{"compound": "Au3Ag3Sn2", "space_group": "P-6m2", "method": "DFT-PBEsol", "remark": "doubtful", "density of electronic states g(E) within roughly 0.4 eV on either side of the Fermi level [states/eV per atom]": 0.277}
{"compound": "RhCuAl2", "space_group": "P4/mmm", "method": "rSCAN", "density of electronic states g(E) within roughly 0.4 eV on either side of the Fermi level [states/eV per atom]": 0.313}
{"compound": "NbTi₃Si₄", "space_group": "Pmmm", "system": "neutral Nb-on-Ti antisite (next to 8 Si and 4 Ti), supercell of 32 atoms", "method": "DFT-r2SCAN", "density of electronic states g(E) within roughly 0.4 eV on either side of the Fermi level [states/eV per atom]": 0.562}
{"compound": "C₂Si₃", "space_group": "Cm", "system": "B-on-Si substitution (site 2 of 6), 16.7% B substitution", "method": "PBE+D3(BJ)", "remark": "doubtful", "density of electronic states g(E) within roughly 0.4 eV on either side of the Fermi level [states/eV per atom]": 0.143}
{"compound": "ZrInN₂", "space_group": "P4/mmm", "method": "DFT-r2SCAN", "density of electronic states g(E) within roughly 0.4 eV on either side of the Fermi level [states/eV per atom]": 0.284, "ΔE_mix vs. Fm3̄m InN and Fm3̄m ZrN [meV/atom]": 176.2}
{"compound": "YRh5", "space_group": "P6/mmm", "method": "DFT-PBE", "density of electronic states g(E) within roughly 0.4 eV on either side of the Fermi level [states/eV per atom]": 1.329}
{"compound": "Mn₆Fe₆Ga₂AsP", "space_group": "I4̄2m", "method": "DFT-PBEsol", "density of electronic states g(E) within roughly 0.4 eV on either side of the Fermi level [states/eV per atom]": 0.771, "DOS spin polarization near EF [%]": -2.74, "largest on-site spin moment [Bohr magnetons]": 2.095, "ΔE_mix vs. P4̄m2 Mn₃Fe₃GaAs and P4̄m2 Mn₃Fe₃GaP [meV/atom]": 3.297}
{"compound": "TiCoPt₂Al₂", "space_group": "Amm2", "system": "Nb-on-Ti substitution, 1 out of 6", "method": "DFT-PBE", "density of electronic states g(E) within roughly 0.4 eV on either side of the Fermi level [states/eV per atom]": 0.685, "DOS spin polarization near EF [%]": 3.69, "largest on-site spin moment [Bohr magnetons]": 0.526}
{"compound": "beta-tin Si", "space_group": "I41/amd", "method": "DFT-r2SCAN", "density of electronic states g(E) within roughly 0.4 eV on either side of the Fermi level [states/eV per atom]": 0.335}
{"compound": "Co2NiSi6", "space_group": "P-3m1", "method": "DFT (LDA)", "density of electronic states g(E) within roughly 0.4 eV on either side of the Fermi level [states/eV per atom]": 0.235}
{"compound": "Li₂LaAl", "space_group": "Fm3̄m", "system": "neutral La-on-Al antisite, supercell of 32 atoms", "method": "DFT-PBE", "density of electronic states g(E) within roughly 0.4 eV on either side of the Fermi level [states/eV per atom]": 0.506}
{"compound": "Sn2Ge3Si7", "space_group": "P3m1", "system": "neutral Ge-on-Si antisite (site 7 of 7), 36-atom cell", "method": "DFT (LDA)", "density of electronic states g(E) within roughly 0.4 eV on either side of the Fermi level [states/eV per atom]": 0.128}
{"compound": "BaSrNb₂O₆", "space_group": "I4/mmm", "system": "H-on-O substitution, 1 out of 18", "method": "DFT-PBE", "density of electronic states g(E) within roughly 0.4 eV on either side of the Fermi level [states/eV per atom]": 0.312}
{"compound": "Ba2CaIrO6", "space_group": "Fm-3m", "method": "DFT-PBE", "remark": "not the ground state; doubtful", "density of electronic states g(E) within roughly 0.4 eV on either side of the Fermi level [states/eV per atom]": 0.327, "largest on-site spin moment [Bohr magnetons]": 1.443}
{"compound": "CoNi2Si6", "space_group": "Immm", "system": "Cu substituting for Si (next to 2 Co and 2 Ni), 1 in 24", "method": "DFT-PBE", "density of electronic states g(E) within roughly 0.4 eV on either side of the Fermi level [states/eV per atom]": 0.211}
{"compound": "FeIn2S4", "space_group": "I41/amd", "method": "DFT-r2SCAN", "density of electronic states g(E) within roughly 0.4 eV on either side of the Fermi level [states/eV per atom]": 0.310, "DOS spin polarization near EF [%]": -99.91, "largest on-site spin moment [Bohr magnetons]": 3.254}
{"compound": "BiNb₂Ge₂Sb", "space_group": "P4mm", "method": "DFT-PBE", "density of electronic states g(E) within roughly 0.4 eV on either side of the Fermi level [states/eV per atom]": 0.297}
{"compound": "W₃GeSi₅", "space_group": "Fmm2", "system": "As-on-Si substitution (next to 3 Ge, 2 Si and 5 W), 1 out of 15", "method": "DFT-PBEsol", "density of electronic states g(E) within roughly 0.4 eV on either side of the Fermi level [states/eV per atom]": 0.182}
{"compound": "NbMoW₂S₃Se₅", "space_group": "Pm", "method": "LDA+SOC", "density of electronic states g(E) within roughly 0.4 eV on either side of the Fermi level [states/eV per atom]": 0.249}
{"compound": "Lu₂Pd₂Pb", "space_group": "P4/mbm", "system": "neutral Lu vacancy, supercell of 30 atoms", "method": "LAK", "density of electronic states g(E) within roughly 0.4 eV on either side of the Fermi level [states/eV per atom]": 0.452}
{"compound": "Hf3Zr2N5", "space_group": "R-3m", "system": "neutral Hf vacancy (site 1 of 2), 40-atom cell", "method": "r2SCAN+rVV10", "density of electronic states g(E) within roughly 0.4 eV on either side of the Fermi level [states/eV per atom]": 0.273}
{"compound": "NbSiC₂", "space_group": "P6₃mc", "system": "Al-on-Si substitution, 1 out of 8", "method": "DFT-r2SCAN", "density of electronic states g(E) within roughly 0.4 eV on either side of the Fermi level [states/eV per atom]": 0.360}
{"compound": "SnSi₃Ge₄", "space_group": "P3m1", "system": "P-on-Ge substitution (site 3 of 4), 1 out of 16", "method": "DFT-PBEsol", "density of electronic states g(E) within roughly 0.4 eV on either side of the Fermi level [states/eV per atom]": 0.135}
{"compound": "hexagonal iron monotelluride", "space_group": "P6₃/mmc", "system": "(112̄0) slab, 4.0 Å slab", "method": "DFT-PBEsol", "density of electronic states g(E) within roughly 0.4 eV on either side of the Fermi level [states/eV per atom]": 1.585, "DOS spin polarization near EF [%]": -33.11, "largest on-site spin moment [Bohr magnetons]": 2.854}
{"compound": "Ti5Al2C3", "space_group": "R-3m", "method": "DFT-PBEsol", "density of electronic states g(E) within roughly 0.4 eV on either side of the Fermi level [states/eV per atom]": 0.352}
{"compound": "CuZnO₂", "space_group": "P3m1", "system": "neutral Zn-on-Cu antisite (site 3 of 3), supercell of 48 atoms", "method": "DFT-r2SCAN", "density of electronic states g(E) within roughly 0.4 eV on either side of the Fermi level [states/eV per atom]": 0.661}
{"compound": "cadmium germanium arsenide (CdGeAs₂)", "space_group": "Amm2", "system": "In-on-Ge substitution (site 1 of 2), 25% In substitution", "method": "r2SCAN+D3(BJ)", "remark": "doubtful: the average over energy may be far from the value at the Fermi level itself, and can even change the other way", "density of electronic states g(E) within roughly 0.4 eV on either side of the Fermi level [states/eV per atom]": 0.227}
{"compound": "Li₂Zn₂GaSb", "space_group": "Pm", "system": "neutral Sb-on-Zn antisite (site 5 of 6), supercell of 36 atoms", "method": "DFT-PBE", "density of electronic states g(E) within roughly 0.4 eV on either side of the Fermi level [states/eV per atom]": 0.189}
{"compound": "B2 CuPd", "space_group": "Pm3̄m", "method": "DFT-r2SCAN", "remark": "doubtful", "density of electronic states g(E) within roughly 0.4 eV on either side of the Fermi level [states/eV per atom]": 0.588}
{"compound": "HfTi₂N₃", "space_group": "P3̄m1", "system": "neutral Ti-on-Hf antisite, supercell of 24 atoms", "method": "DFT-PBE", "density of electronic states g(E) within roughly 0.4 eV on either side of the Fermi level [states/eV per atom]": 0.385}
{"compound": "LiAg₂Ga", "space_group": "Fm3̄m", "method": "DFT-PBEsol", "density of electronic states g(E) within roughly 0.4 eV on either side of the Fermi level [states/eV per atom]": 0.268}
{"compound": "Heusler MnFe₂Al", "system": "Mo-on-Fe substitution, 1 out of 16", "method": "DFT-PBEsol", "remark": "not the ground state", "density of electronic states g(E) within roughly 0.4 eV on either side of the Fermi level [states/eV per atom]": 0.921, "DOS spin polarization near EF [%]": 65.85, "net magnetic moment of the simulation cell (spin only) [Bohr magnetons]": 14.79, "largest on-site spin moment [Bohr magnetons]": 2.094}